Computed values

rSCAN gives a sheet of ZrSn3S8 (+2.4% biaxial strain in its plane) an electron affinity of 6.01 eV. TPSS gives a sheet of MoO3 an electron affinity of 6.80 eV. HSEsol predicts that a 2D sheet of ScSbSe$_{2}$Te (+0.5% biaxial strain in its plane) (remark: doubtful) has an electron affinity of 4.93 eV. PBE0@PBE gives a sheet of Sn2SSe (on the lattice of Ge2SSe) an electron affinity of 2.64 eV. HSE06@PBE predicts that a 2D sheet of Sn$_{3}$Se$_{5}$S (+3% biaxial strain in its plane) (remark: doubtful) has an electron affinity of 5.09 eV. r2SCAN predicts that a 2D sheet of InGa$_{5}$Te$_{5}$Se (+0.75% biaxial strain in its plane) (remark: doubtful) has an electron affinity of 3.99 eV. PBE predicts that a sheet of WTeSe has an electron affinity of 3.50 eV. PBE gives a 2D sheet of ordered MoS$_{1.5}$Te$_{0.5}$ (-3% biaxial strain in its plane) an electron affinity of 3.81 eV. PBE+D3(BJ) predicts that a 2D sheet of Cd$_{2}$AsI has an electron affinity of 3.91 eV. PBEsol predicts that a 2D sheet of NiV$_{2}$O$_{6}$ (+0.5% biaxial strain in its plane) has an electron affinity of 5.35 eV. PBE predicts that a 2D sheet of SnSe (on the lattice of GeSe) has an electron affinity of 3.31 eV. PBE predicts that a 2D sheet of SnGeSb$_{4}$Te$_{8}$ (remark: doubtful) has an electron affinity of 4.89 eV. PBE predicts that a 2D sheet of ordered ZnCl$_{0.5}$Br$_{1.5}$ has an electron affinity of 3.55 eV. PBEsol gives a 2D sheet of Ge$_{5}$SiP$_{6}$ an electron affinity of 4.06 eV. PBE0@PBE gives a sheet of AlSe an electron affinity of 3.27 eV. r2SCAN gives a 2D sheet of GaBCO (on the lattice of AlBCO) (remark: doubtful) an electron affinity of 4.79 eV. HSE03 gives a 2D sheet of SnAsSe$_{3}$ (+4.8% uniaxial strain in its plane, at right angles to a shortest lattice vector) (remark: doubtful: the k-points may have missed a band edge, or a crossing of bands) an electron affinity of 4.46 eV. LDA predicts that a 2D sheet of InS (+1.6% uniaxial strain in its plane, at right angles to a shortest lattice vector) has an electron affinity of 4.73 eV. LDA gives a 2D sheet of CdCl$_{2}$ an electron affinity of 4.29 eV. HSE06@PBE predicts that a sheet of As4P3I3 (remark: doubtful) has an electron affinity of 4.99 eV. MS2 predicts that a 2D sheet of ordered HfS$_{0.5}$Se$_{1.5}$ has an electron affinity of 5.12 eV. PBE gives a 2D sheet of MoSe$_{2}$ an electron affinity of 3.87 eV. r2SCAN+D3(BJ) predicts that a 2D sheet of BiSbSe$_{3}$ (-1% uniaxial strain along a shortest lattice vector) (remark: doubtful) has an electron affinity of 4.95 eV. LDA gives a 2D sheet of GeP (-0.5% biaxial strain in its plane) an electron affinity of 4.25 eV.